The V_Al–N complex in NbAl3 (I4/mmm) (minimum-energy site among the crystallographically distinct Al positions) was studied in RPBE on rescaled r²SCAN geometries (remark: not checked against measurements), where its log₁₀ c_v for 50% N trapping at 100 °C (c_v in vacancies per host atom) equals -17.9, its log₁₀ c_v for 50% N trapping at 400 °C (c_v in vacancies per host atom) equals -10.3 and its log₁₀ c_v for 50% N trapping at 800 °C (c_v in vacancies per host atom) equals -6.8.